crystal	symmetry	system	method	remark	result
K2BaSnSe4	I-42m	-	r2SCAN	-	formation energy per atom -1.4 eV per atom
BiSb₂Te	P3̄m1, no. 164	-	r2SCAN, for the best-conducting or the mean polarisation	above a zero of ε1 at 0.46 eV that is too damped to count	E_pl of the lowest plasmon mode (best-conducting or average polarization) 16.55 eV
YNbCo₄B₄	P4/mmm, no. 123	-	r2SCAN	-	spectral bandwidth of optical hyperbolicity 0.00 eV; chroma C* 4; color coordinate L* 76; colour coordinate a* 2; CIELAB yellow-blue coordinate b* 3; lowest plasma energy ħω_p over all polarisations 3.71 eV
La2NiGeP	P63/mmc	-	r2SCAN	-	formation energy per atom -1.2 eV per atom
Lu₂RuZn	Fm3̄m, no. 225	-	r2SCAN+rVV10	-	formation energy per atom -0.4 eV per atom
AgGeF5	I-4	-	r2SCAN+rVV10	-	volume 14 Å³ per atom
Ru₂NbIn	Fm3̄m, no. 225	-	r2SCAN	-	volume 16 Å³ per atom
MoO₂F₂·H₂O	P2₁/m, no. 11	-	HSE06	-	theoretical E_gap 4.4 eV
UCo₂B₂	I4/mmm, no. 139	-	r2SCAN	-	largest atom-resolved magnetic moment 1.74 Bohr magnetons; spontaneous magnetization 0.00 T; abs((N_↑ − N_↓)/(N_↑ + N_↓)) at E_F 0.0 %; min(E_non-FM) − E_FM -78 meV per magnetic atom
MgNiAs	P4/nmm, no. 129	-	r2SCAN	-	r2SCAN resistivity of a square wire of width 8 nm at 300 K 47.5 micro-ohm cm
LiNO₃·H₂O	Imm2, no. 44	wavelength: 532	crystal optics for second-harmonic generation (r2SCAN's bands, shifted to HSE06's gap)	-	Δn(532 nm) 0.208; shortest wavelength generated by phase-matched frequency doubling 251 nm
Sc₂CCl	P6₃/mmc, no. 194	-	r2SCAN	-	net spin moment 0.0 μB/atom
Ca₂AlTaO₆	P2₁/c, no. 14	-	r2SCAN	-	net spin moment 0.0 μB/atom
KBaCoH6	F-43m	-	r2SCAN	-	optical permittivity ε_opt 3.36; frequency of the lowest Γ-point optical mode 123 cm-1; ω_max(Γ) with LO–TO splitting 1777 cm-1
molybdenum dioxydibromide	Cc, no. 9	-	r2SCAN+D4	-	lowest optic-mode frequency ω_opt,min 49 cm-1; ω_max(Γ) with LO–TO splitting 944 cm-1; total hyperbolic bandwidth 228 cm-1
SrTa₂Cl₁₂	I4₁22, no. 98	no spin	r2SCAN+rVV10	-	theoretical E_gap 3.0 eV